{"formula": "Nb2Fe", "sg": "P42/mnm, No. 136", "xc": "DFT-r2SCAN", "energy change from FM to the most stable non-FM ordering [meV per magnetic atom]": -43}
{"formula": "CdMnGeO4", "sg": "Pnma, No. 62", "xc": "r2SCAN+U+rVV10", "energy change from FM to the most stable non-FM ordering [meV per magnetic atom]": -9}
{"formula": "FeCuAsI", "sg": "P21/c, No. 14", "xc": "r2SCAN+rVV10", "energy change from FM to the most stable non-FM ordering [meV per magnetic atom]": -117}
{"formula": "NiMo6Te6", "sg": "C2/m, No. 12", "xc": "r2SCAN+rVV10", "energy change from FM to the most stable non-FM ordering [meV per magnetic atom]": -18}
{"formula": "KCaGd2Y3O5Cl6", "sg": "Cm, No. 8", "xc": "DFT-r2SCAN", "energy change from FM to the most stable non-FM ordering [meV per magnetic atom]": -33.6}
{"formula": "FeCoCu2Be3", "sg": "I4mm, No. 107", "xc": "DFT-r2SCAN", "remark": "the magnetic order is undecided", "energy change from FM to the most stable non-FM ordering [meV per magnetic atom]": -2}
{"formula": "Mn2FeOsO6", "sg": "R3, No. 146", "xc": "r2SCAN+U", "energy change from FM to the most stable non-FM ordering [meV per magnetic atom]": -242}
{"formula": "Mg3NiFe2Sc2Mo4O16", "sg": "P2/m", "xc": "r2SCAN+U", "energy change from FM to the most stable non-FM ordering [meV per magnetic atom]": -174}
{"formula": "Cu8Al4CrGeO14", "sg": "Cm", "xc": "r2SCAN+U", "energy change from FM to the most stable non-FM ordering [meV per magnetic atom]": -33}
{"formula": "ZnNiSb2O5", "sg": "P-1, No. 2", "xc": "r2SCAN+U+rVV10", "energy change from FM to the most stable non-FM ordering [meV per magnetic atom]": -3}
{"formula": "MnCoGa", "sg": "I-4m2, No. 119", "xc": "DFT-r2SCAN", "energy change from FM to the most stable non-FM ordering [meV per magnetic atom]": -185}
{"formula": "tetragonal LiMnO2", "sg": "I41/amd, No. 141", "xc": "r2SCAN+U", "energy change from FM to the most stable non-FM ordering [meV per magnetic atom]": -57}
{"formula": "Fe2Se3", "sg": "Pmmn, No. 59", "xc": "r2SCAN+rVV10", "energy change from FM to the most stable non-FM ordering [meV per magnetic atom]": -411.1}
{"formula": "Fe3Sn7", "sg": "Im-3m, No. 229", "xc": "DFT-r2SCAN", "energy change from FM to the most stable non-FM ordering [meV per magnetic atom]": -25.4}
{"formula": "AuCr2SbO4", "sg": "R3, No. 146", "xc": "r2SCAN+U+rVV10", "energy change from FM to the most stable non-FM ordering [meV per magnetic atom]": -53}
{"formula": "MgHfMn2", "sg": "P1, No. 1", "xc": "DFT-r2SCAN", "energy change from FM to the most stable non-FM ordering [meV per magnetic atom]": -171}
{"formula": "NH4CrCl3", "sg": "Cc, No. 9", "xc": "r2SCAN+rVV10", "energy change from FM to the most stable non-FM ordering [meV per magnetic atom]": -24}
{"formula": "Sc12Ti3Fe5Ni3Be", "sg": "R3m, No. 160", "xc": "DFT-r2SCAN", "energy change from FM to the most stable non-FM ordering [meV per magnetic atom]": -5}
{"formula": "Sm2CuO4", "sg": "Cmce, No. 64", "xc": "r2SCAN+U", "remark": "4f moments left out", "energy change from FM to the most stable non-FM ordering [meV per magnetic atom]": -164}
{"formula": "Ga2RuO6", "sg": "P42/mnm, No. 136", "xc": "DFT-r2SCAN", "remark": "the magnetic order is undecided", "energy change from FM to the most stable non-FM ordering [meV per magnetic atom]": 1.1}
{"formula": "Sr3Sc3Sb4", "sg": "C2/m", "xc": "DFT-r2SCAN", "remark": "the magnetic order is undecided", "energy change from FM to the most stable non-FM ordering [meV per magnetic atom]": -2}
{"formula": "CeCu2O4", "sg": "I41/a", "xc": "r2SCAN+U", "energy change from FM to the most stable non-FM ordering [meV per magnetic atom]": -10}
{"formula": "Zn4CoMnGe3Te9", "sg": "Cm, No. 8", "xc": "DFT-r2SCAN", "energy change from FM to the most stable non-FM ordering [meV per magnetic atom]": -85}